Formula	Symmetry	Theory	Result
MgIr2In2	Immm	r2SCAN meta-GGA	interband ε2 at 0.5 eV 19; interband ε2 at 0.75 eV 27; interband ε2 at 1 eV 33; interband ε2 at 1.25 eV 21; interband ε2 at 1.5 eV 20; interband ε2 at 2 eV 16
Y4MgRuCu2	R-3m	r2SCAN meta-GGA	interband ε2 at 3 eV 9.9; interband ε2 at 5 eV 7.5
Y6Ru5Cu	Immm	r2SCAN meta-GGA	interband ε2 at 3 eV 9.9; interband ε2 at 5 eV 9.3
AcAg2Ge2	I4/mmm	r2SCAN meta-GGA	interband ε2 at 3 eV 15; interband ε2 at 5 eV 7.6
YSc3Rh4	R-3m	r2SCAN meta-GGA	interband ε2 at 3 eV 6.4; interband ε2 at 5 eV 12
LaPdAlN	P4/nmm	r2SCAN meta-GGA	interband ε2 at 3 eV 6.1; interband ε2 at 5 eV 6.7
SrMgRhGe2	I-4m2	r2SCAN meta-GGA	interband ε2 at 0.5 eV 54; interband ε2 at 0.75 eV 35; interband ε2 at 1 eV 16; interband ε2 at 1.25 eV 11; interband ε2 at 1.5 eV 9.1; interband ε2 at 2 eV 9.6
Fr2TlAgI6	Fm-3m	r²SCAN+rVV10	interband ε2 at 3 eV 1.2; interband ε2 at 5 eV 2.3